DFT-PBEsol predicts that tantalum(III) nitride (TaN) [P6$_3$mc, no. 186] has a density of states within about 0.2 eV of the Fermi energy of 0.229 states/eV per atom and a mean magnitude of the group velocity on the Fermi surface of 3.148 10⁵ m/s.
DFT-PBEsol predicts that Ga$_2$CO [P3m1, no. 156] (at p = 7.5 GPa) has a density of states within about 0.2 eV of the Fermi energy of 0.124 states/eV per atom.
rSCAN predicts that trisilver arsenide (Ag$_3$As) [Pmm2, no. 25] has a density of states within about 0.2 eV of the Fermi energy of 0.283 states/eV per atom.
DFT-PBE predicts that a freestanding sheet of TiSSe has a density of states within about 0.2 eV of the Fermi energy of 0.227 states/eV per atom and an average in-plane Young's modulus Y$_{2D}$ of 65.46 N/m.
TPSS predicts that Mg2TiGeSe6 [R3] (remark: doubtful) has a density of states within about 0.2 eV of the Fermi energy of 0.072 states/eV per atom.
DFT-PBE predicts that Ti$_2$ZrMoC$_4$ [C2/m, no. 12] has a density of states within about 0.2 eV of the Fermi energy of 0.348 states/eV per atom.
DFT-r2SCAN predicts that Ta3NbC4 [C2/m] has a density of states within about 0.2 eV of the Fermi energy of 0.322 states/eV per atom.
revPBE predicts that SnTiWTe$_6$ [Cm, no. 8] has a density of states within about 0.2 eV of the Fermi energy of 0.495 states/eV per atom.
DFT-r2SCAN gives HgGeO3 [R32] (at 3 GPa) (remark: doubtful) a density of states within about 0.2 eV of the Fermi energy of 0.013 states/eV per atom.
DFT-PBEsol predicts that Fe$_2$Co$_3$Ni$_3$ [P4mm, no. 99] (biaxially strained by +3% in the (001) plane) has a density of states within about 0.2 eV of the Fermi energy of 0.789 states/eV per atom, a spin polarisation of the electronic states near the Fermi level of -53.11 %, a maximum local spin moment of 2.715 μB and a ⟨σ$_∥$⟩ (tension positive) of 6.885 GPa.
DFT-r2SCAN gives A15 V3Ge [Pm-3n] a density of states within about 0.2 eV of the Fermi energy of 1.336 states/eV per atom.
DFT (LDA) predicts that AuN2 [#69] (lattice parameters set to AuO2 values) (remark: doubtful: it relaxed to a cell whose proportions differ from the given one's by over 8%) has a density of states within about 0.2 eV of the Fermi energy of 0.723 states/eV per atom and a mean magnitude of the group velocity on the Fermi surface of 3.550 10⁵ m/s.
DFT-PBE predicts that Pt$_3$Zn$_3$Ge$_2$ [R3m, no. 160] has a density of states within about 0.2 eV of the Fermi energy of 0.388 states/eV per atom.
DFT (LDA) predicts that LiInOTe [Pmm2] (+1.6% biaxial strain in the (001) plane) has a density of states within about 0.2 eV of the Fermi energy of 0.230 states/eV per atom and a mean magnitude of the group velocity on the Fermi surface of 4.256 10⁵ m/s.
DFT-PBEsol gives Ga$_2$NP [P3m1, no. 156] a density of states within about 0.2 eV of the Fermi energy of 0.086 states/eV per atom.
DFT (LDA) predicts that Hf$_3$NbN$_4$ [Pm$\bar{3}$m, no. 221] has a density of states within about 0.2 eV of the Fermi energy of 0.387 states/eV per atom.